DFT results

r2SCAN gives Sc<sub>2</sub>CoRu (Fm-3m, #225) a formation enthalpy of -0.43 eV/atom.

r2SCAN predicts that NaAcF<sub>4</sub> (P4/mmm, #123) has an atomic volume of 16.2 Å^3/atom.